Calculated properties

In2Rb2As2O (C2/m)
functional: mTASK
electron band mass: 0.36 m0

HgCd2C3N6 (C2/m)
functional: PBEsol
static εr: 15

Rh-Pt-Ag compound RhPtAg (P4/nmm), substitutional copper on the silver site, 25% Cu doping
functional: vdW-DF3-opt1
density of electronic states g(E) within roughly 0.4 eV on either side of the Fermi level: 0.970 states/eV per atom

Mg5STe4 (I-4m2)
functional: PBEsol
frequency of the lowest Γ-point optical mode (negative values denote imaginary frequencies): 37.62 1/cm

Hf3Zr3AuSb2 (P-62m), (10-10) surface, 13.3 Å film
functional: r²SCAN+SOC
workfunction: 4.0 eV

Ca-Ni-In compound CaNiIn2 (Cmcm), (001) surface plane, film thickness 15.0 Å
functional: r²SCAN
density of electronic states g(E) within roughly 0.2 eV on either side of the Fermi level: 0.590 states/eV per atom

Sr-Pd-In compound SrPd2In (R-3m), neutral strontium self-interstitial, 32-atom supercell
functional: PBEsol
density of electronic states g(E) within roughly 0.4 eV on either side of the Fermi level: 0.474 states/eV per atom

Ca-Cu-Ga compound Ca3Cu2Ga9 (Immm)
functional: HSE06
ΔEf: -0.4 eV/atom

FeKSSe (P2)
functional: PBEsol
calculated widest DOS gap near the Fermi level EF: 0.250 eV
calculated occupied-unoccupied gap: 0.250 eV

Sr-Zn-Ga compound SrZnGa2 (Cmcm), (001) surface plane, film thickness 13.4 Å
functional: r²SCAN
surface energy per unit area: 0.4 J/m2

Ag2MgTeSe4 (Imma), (110) surface plane, film thickness 11.1 Å
functional: v2-sregTM
density of electronic states g(E) within roughly 0.2 eV on either side of the Fermi level: 0.420 states/eV per atom

V-Pt-Ga compound VPtGa (I4mm)
functional: r²SCAN+SOC
calculated energy band gap: 0.0 eV

Mg2InBi (Pmmn)
functional: r²SCAN+SOC
remark: doubtful
density of electronic states g(E) within roughly 0.4 eV on either side of the Fermi level: 0.427 states/eV per atom

zirconium rhodium boride ZrRh3B (Pm-3m)
functional: TM
calculated occupied-unoccupied gap: 0.000 eV

Sr2Sb (I4/mmm), Sn substituting for Sb, 1 in 10
functional: SCAN
total magnetization of the cell: 1 Bohr magnetons
largest single-site spin moment (m_max): 0.055 Bohr magnetons

Mg-Pt compound Mg2Pt (I4/mcm), (101) surface plane, film thickness 18.9 Å
functional: LDA
workfunction: 4.1 eV